Q: What does HSE06-D3(BJ)//r²SCAN+rVV10 give for the reaction AsH* → As* + H* (decomposition of an adsorbed fragment; the group's H moves to a surface Ge atom that is bonded to its site) bridging neighbouring atoms of two dimers in one row (Ge and Ge) on otherwise clean Si(001)-2×1 with a top layer of Ge (2.36 nm² cell) (remark: its k-points omit Γ, so the gap may be too wide)?
A: The calculated thin-slab band gap with surface states for the starting surface is 1.09 eV, the highest occupied level of the slab relative to the vacuum level before the reaction is -5.33 eV, the E_LUMO − E_vac of the slab before reaction is -4.25 eV and the calculated thin-slab band gap including surface states at the transition state is 0.78 eV.

Q: What does DFT-HSE06 give for an N atom (bonded to 1 H at 1.02 Å and 2 Si at 1.70 to 1.73 Å; 0.5 Å from the defect's centre; 0.1 Å into the amorphous Si3N4 from the interface) at an N dangling bond (backed by two Si) with added H (charge +2; 0.1 Å into the amorphous Si3N4 from the interface) in a stack of Si3N4 on Si(001) (remark: one small model of the interface; includes a wider rearrangement of the stack)?
A: The N IAO charge (ground state) is -1.02 e.

Task: estimate the r²SCAN with HSE06 band edges result for Pt on the Sc site (PtSc) in ordered Sc₀.₁₂₅Al₀.₈₇₅N (Cm) (an ordered alloy) (remark: spin-orbit coupling matters here, and is left out; less sure for a partly filled d or f shell; an unsure finite-size correction; the host's gap may be too narrow).
Answer: (-2/-3) triple acceptor level above the valence band 4.37 eV and (-2/-3) triple acceptor level below the conduction band 0.97 eV

Q: What does TASK on r²SCAN geometries give for R3m-phase InGaZnO₄ doped on the Zn site at Y/(Y + Zn) = 11.1 at.% (1.4×10²¹ Y atoms/cm³) (crystal with Ga and Zn in separate layers, periodic array of neutral dopants, at the undoped r2SCAN lattice, no spin-orbit coupling) (remark: the same calculation in HSE06 missed its lab check)?
A: The calculated band gap change of the undoped host at the same electron concentration in a jellium background is -0.034 eV, the shift of the absorption edge to higher energy in the dopant-free host with the same number of extra electrons in jellium is 1.243 eV, the optical effective mass of the undoped host with the same number of electrons added in a jellium background is 0.473 m_e and the unscreened plasma energy E_p of the undoped host with an equal conduction-electron density on a uniform positive background is 1.99 eV.

Q: What does DFT-r2SCAN give for one He atom captured by the Al monovacancy in Ru₂Al₃ (I4/mmm) (the lowest of the inequivalent Al sites, He next to 9 Al and 5 Ru) (remark: rough, from a coarse k-mesh)?
A: The V_rel is -1.6 Å^3.

Q: What does DD-PBE0 on HSE06 geometries give for Rh in an interstitial position (Rhᵢ) in baddeleyite-type HfO₂ (charge 0, spin 1/2, about C1 symmetry, nucleus: Hf with 7 O at 2.04 to 2.35 Å, 2.9 Å from the atom with the most spin) (remark: hardly checked against measurements for such a metal; this charge is never the stable one; the isotropic part lacks core polarization)?
A: The isotropic hyperfine coupling constant of ¹⁷⁷Hf is -4.33 MHz and the ¹⁷⁷Hf dipolar HFC A_dip (A∥ = A_iso + 2A_dip) is -0.24 MHz.

Q: What does a mean-field microkinetic model on r²SCAN+rVV10//rev-vdW-DF2 (worse than guessing on published processes) give for thermal ALD of Ru on Ru(10-11) from Ru(C6H6)(chd), then H2 (doses: 10 Pa for 2 s then 100 Pa for 10 s, with 5 s purges, chd: 1,3-cyclohexadiene) (remark: this model missed its lab check; the model has no sink for the precursor's carbon, so any that stays limits growth; no sign that the precursor is stable)?
A: The upper bound of the ALD temperature window, 50–400 °C scan is 50 °C.

Task: estimate the DD-r²SCAN result for a Hf–O defect pair (Hf_Si–Oᵢ) in beta-Si₃N₄ (in its lowest form at each charge) (remark: not checked against measurements).
Answer: minimum eigenvalue of the elastic dipole tensor P(q = -2), electron chemical potential at the VBM (positive for a defect that expands the host) 13.7 eV, middle eigenvalue of the elastic dipole tensor, charge state -2, E_F at the valence band maximum (positive for lattice expansion) 27.4 eV and P_1 in the -2 charge state for E_F = E_v (elastic dipole principal values ordered P_1 ≥ P_2 ≥ P_3, positive for dilatation of the crystal) 33.3 eV